Computed values

With band alignment (HSE06, as a correction to r2SCAN+rVV10), we obtain for the (001) surface of germanium disulfide (GeS2) (space group P4_2/nmc) a HSE06 barrier height min(Φe, Φh) from TiO2 (rutile) of -1.95 eV, a VBO relative to rutile TiO2 (HSE06, positive for a VBM below that of the rutile) of -1.95 eV and a HSE06 conduction band offset at the most stable surface relative to rutile TiO2 of 0.91 eV. Calculations on the (010) surface of HoNbO4 (space group C2/c) with band alignment (HSE06, as a correction to r2SCAN+rVV10) (remark: 4f levels left out) yield a HSE06 barrier height min(Φe, Φh) from TiO2 (rutile) of 0.19 eV, a VBO relative to rutile TiO2 (HSE06, positive for a VBM below that of the rutile) of 0.19 eV and a HSE06 conduction band offset at the most stable surface relative to rutile TiO2 of 1.64 eV.